Simulation summary

Calculations on the Ru3PtNi2(100) surface [Pmma, no. 51] (3.7-Å-thick slab) with SOGGA yield a calculated energy band gap of 0.0 eV.
Calculations on a two-dimensional structure of BiSb3Se4Te2 [Cm, no. 8] (2L) with rev-vdW-DF2 yield a calculated energy band gap of 0.5 eV.
With hybrid DFT (HSE06), we obtain for the ordered In0.6Ga0.4As(100) surface [C2, no. 5] (9.4-Å-thick slab) (remark: doubtful: the cells may differ in a second way, such as a distortion that only some of them made, so their differences needn't come from the stated change) a calculated energy band gap of 1.2 eV.
With DFT (PBEsol), we obtain for In2AlTe4 [I-42m, no. 121] a calculated energy band gap of 0.0 eV.
Calculations on the SrCu2Se2(11-20) surface [P-3m1, no. 164] (6.2-Å-thick slab) with rev-vdW-DF2 yield a calculated energy band gap of 0.7 eV.
Calculations on the (100) surface of Zr2Pt2Ga [C2/c] (17.7 Å film) with DFT (r2SCAN) yield a calculated energy band gap of 0.0 eV.
With HISS, we obtain for the ordered In0.6Ga0.4P0.4As0.6(010) surface [Cm, no. 8] (4.1-Å-thick slab) a calculated energy band gap of 2.5 eV.
Calculations on the ordered MgIn0.8Al0.2(101) surface [P4/mmm, no. 123] (9.4-Å-thick slab) with DFT (PBEsol) yield a calculated energy band gap of 0.0 eV.
Calculations on the CaMnSb2(101) surface [P4/nmm, no. 129] (4.0-Å-thick slab) with DFT (PBEsol) (remark: not the ground state) yield a calculated energy band gap of 0.0 eV.
Calculations on the AgTl3Te2(010) surface [P21/c, no. 14] (11.1-Å-thick slab) with DFT (PBEsol) yield a calculated energy band gap of 0.8 eV.
With hybrid DFT (HSE06), we obtain for LuCuAl [P-62m] a calculated energy band gap of 0.0 eV.
With DFT (PBEsol), we obtain for the Rh5AgIn4(101) surface [P4/mmm, no. 123] (9.4-Å-thick slab) a calculated energy band gap of 0.0 eV.
Calculations on the SnSe(110) surface [I4/mmm, no. 139] (9.1-Å-thick slab) with hybrid DFT (HSE06) yield a calculated energy band gap of 0.6 eV. Measurements on bulk SnSe (orthorhombic, Pnma) find a band gap of 0.9 eV.
With DFT (r2SCAN), we obtain for Cu2CdSnSe2Te2 [Fmm2, no. 42] a calculated energy band gap of 0.0 eV.
With CAM-B3LYP, we obtain for RbBe4P3 [C2/m] a calculated energy band gap of 4.0 eV.
Calculations on VOF [P41212, no. 92] with hybrid DFT (HSE06) yield a calculated energy band gap of 2.5 eV.